Computed values

rutile TiO2 (P4_2/mnm, #136), missing O atom (V_O), charge +1, spin 1/2, about Cs symmetry, nucleus: Ti with 6 O at 1.91 to 1.99 Å, 3.51 Å from the atom with the most spin; PBEsol on HSE06 geometries (remark: hardly checked against measurements for such a metal; the defect's images may have set the spin's place; its structure isn't quite that of the measured centre; the orbital term is left out, and may be large); ⁴⁷Ti anisotropic hyperfine coupling b (A∥ = a + 2b): -0.48 MHz